HSE12 gives the MgScIr2Ga2(11-20) surface (P-3m1, no. 164) (thickness t = 6.5 Å) a density of states within about 0.2 eV of the Fermi level of 0.295 states/eV per atom.
r2SCAN meta-GGA gives orthorhombic rhodium germanide a density of states within about 0.2 eV of the Fermi level of 0.454 states/eV per atom.
HSE06 hybrid DFT gives a (11-20) surface slab of ordered Hf0.5Ti0.5Ni (thickness: approx. 8 Å, indexing: ordered cell) a density of states within about 0.2 eV of the Fermi level of 0.468 states/eV per atom.
r2SCAN meta-GGA predicts that the (101) surface of Sc2PdCu2 (P4/mbm) (12.3 Å film) has a density of states within about 0.2 eV of the Fermi level of 0.758 states/eV per atom.
optB88-vdW predicts that the V2ZnN(11-20) surface (R-3m, no. 166) (thickness t = 8.6 Å) has a density of states within about 0.2 eV of the Fermi level of 0.724 states/eV per atom.
r2SCAN+rVV10 predicts that YScMn2CSi2 (Cm) has a density of states within about 0.2 eV of the Fermi level of 0.485 states/eV per atom, a spin polarisation near the Fermi level of -11.46 % and a largest spin moment on one atom of 1.820 μB.
r2SCAN meta-GGA predicts that RuCo4Al5 (P4/mmm, no. 123) has a density of states within about 0.2 eV of the Fermi level of 0.302 states/eV per atom.
DFT (PBEsol) predicts that the Ti4CuBi2(101) surface (I4/mcm, no. 140) (thickness t = 10.9 Å) has a density of states within about 0.2 eV of the Fermi level of 1.368 states/eV per atom.
DFT-LDA gives the La3Ti2N6(101) surface (I4/mmm, no. 139) (thickness t = 3.9 Å) a density of states within about 0.2 eV of the Fermi level of 0.593 states/eV per atom.
DFT (PBEsol) gives the (010) surface of RbKPt2O4 (Amm2) (7.1 Å film) a density of states within about 0.2 eV of the Fermi level of 0.534 states/eV per atom.
HISS gives the (11-20) surface of Zr2TaMoC4 (R3m) (8.0 Å film) a density of states within about 0.2 eV of the Fermi level of 0.197 states/eV per atom.
r2SCAN+SOC predicts that the LaCu2(100) surface (I4_1/amd, no. 141) (thickness t = 11.9 Å) has a density of states within about 0.2 eV of the Fermi level of 0.574 states/eV per atom.
r2SCAN+D3(BJ)-ATM predicts that La2InGe (Amm2, no. 38) has a density of states within about 0.2 eV of the Fermi level of 0.937 states/eV per atom and a mean Fermi velocity of 2.385 10⁵ m/s.
HSE06 hybrid DFT predicts that the PtCu8(001) surface (I4/mmm, no. 139) (thickness t = 7.3 Å) (remark: doubtful) has a density of states within about 0.2 eV of the Fermi level of 0.212 states/eV per atom.
r2SCAN meta-GGA gives the HfZr2TiN4(010) surface (C2/m, no. 12) (thickness t = 7.9 Å) a density of states within about 0.2 eV of the Fermi level of 0.449 states/eV per atom.
optPBE-vdW predicts that the Au4Cu3(100) surface (I4/mmm, no. 139) (thickness t = 4.4 Å) (remark: doubtful) has a density of states within about 0.2 eV of the Fermi level of 0.359 states/eV per atom.
DFT (PBEsol) predicts that the Heusler Co2MnGa(110) surface (thickness t = 6.0 Å) has a density of states within about 0.2 eV of the Fermi level of 0.961 states/eV per atom, a spin polarisation near the Fermi level of 5.86 % and a largest spin moment on one atom of 3.201 μB.
r2SCAN meta-GGA gives the (110) surface of Pd2AgSb (Fm-3m) (4.6 Å film) a density of states within about 0.2 eV of the Fermi level of 0.452 states/eV per atom.
DFT-LDA predicts that the SrIrIn2(001) surface (Cmcm, no. 63) (thickness t = 8.0 Å) has a density of states within about 0.2 eV of the Fermi level of 0.517 states/eV per atom.
MS1 predicts that the SrScSn(100) surface (P4/nmm, no. 129) (thickness t = 11.9 Å) has a density of states within about 0.2 eV of the Fermi level of 1.350 states/eV per atom.
vdW-DF2 gives the Nb8Ir(100) surface (I4/mmm, no. 139) (thickness t = 19.4 Å) a density of states within about 0.2 eV of the Fermi level of 0.957 states/eV per atom.
DFT (PBEsol) predicts that a (100) surface slab of TaRu2Ge (slab thickness of about 8 Å, indexed in the ordered cell, Ru atoms nearest the surface replaced with Cu) has a density of states within about 0.2 eV of the Fermi level of 0.666 states/eV per atom.
HISS gives the Y2ScGe2(100) surface (P4/mbm, no. 127) (thickness t = 14.5 Å) a density of states within about 0.2 eV of the Fermi level of 0.509 states/eV per atom.
TASK gives Ag4Al (I4/m, no. 87) a density of states within about 0.2 eV of the Fermi level of 0.254 states/eV per atom.